Computed values

At the mBEEF level, the neutral V_N defect (next to 4 Al) in GaAl3N2As2 (space group P3m1, No. 156) (32-atom cell, μ_i = μ_i(pure element)) (remark: doubtful: it includes the strain energy of another functional's geometry) shows a defect formation energy of 3.3 eV.
According to LAK, the neutral V_Mg defect (site 2 of 2) in MgZnO2 (magnesium zinc oxide) (space group C222, No. 21) (24-atom cell, μ_i = μ_i(pure element)) (remark: doubtful: it includes the strain energy of another functional's geometry) has a defect formation energy of 8.6 eV.
At the PET-OMat-S (machine-learned potential) level, the neutral V_Pd defect (next to 12 Pd) in MoPd4 intermetallic (space group R-3m, No. 166) (Pd-rich limit, 35-atom supercell) shows a defect formation energy of 1.3 eV.
According to HSE06 hybrid DFT, the neutral V_O defect (5-fold site) in Na4UO5 (sodium uranium oxide) (space group I4/m, No. 87) (40-atom cell, μ_i = μ_i(pure element)) (remark: doubtful: it includes the strain energy of another functional's geometry) has a defect formation energy of 4.9 eV.
According to PET-OMat-S (machine-learned potential), a neutral Sn vacancy in Si5Ge4Sn (space group C2) (40-atom cell, from the pure elements) has a defect formation energy of 2.9 eV.
At the PET-MAD-S 1.6 (machine-learned potential) level, the neutral V_Zn defect (14-fold site) in BaLa2Zn3 intermetallic (space group P4/mmm, No. 123) (24-atom cell, μ_i = μ_i(pure element)) shows a defect formation energy of 1.2 eV.
At the MACE-MPA-0+D3(BJ) (machine-learned potential) level, a neutral As vacancy (6-fold site) in Ca2CdAs2 (space group Cmc21) (30-atom cell, from the pure elements) shows a defect formation energy of 2.4 eV.
At the vdW-DF2 level, a neutral Hf vacancy (6-fold site) in Hf3Co3Ga (space group Cmcm) (42-atom cell, from the pure elements) (remark: doubtful: it includes the strain energy of another functional's geometry) shows a defect formation energy of 2.0 eV.
According to PET-MAD-S 1.6 (machine-learned potential), the neutral V_Tl defect (site 2 of 2) in Mg2Tl intermetallic (space group P31m, No. 157) (Mg-rich limit, 54-atom supercell) has a defect formation energy of 0.9 eV.
According to HSE06 hybrid DFT, the neutral Bi_i defect in Ca8AuBi5 intermetallic (space group I-4, No. 82) (28-atom cell, μ_i = μ_i(pure element)) (remark: doubtful: it includes the strain energy of another functional's geometry) has a defect formation energy of 0.1 eV.
According to PET-OMAD-S (machine-learned potential), the neutral V_Ir defect (site 3 of 3) in Ir3Rh intermetallic (space group C2/m, No. 12) (Ir-rich limit, 32-atom supercell) has a defect formation energy of 2.0 eV.
At the DFT (PBEsol) level, the neutral V_Zn defect (site 2 of 2) in MgBeZn2Te4 (magnesium beryllium zinc telluride) (space group P3m1, No. 156) (32-atom cell, μ_i = μ_i(pure element)) (remark: doubtful) shows a defect formation energy of 2.0 eV.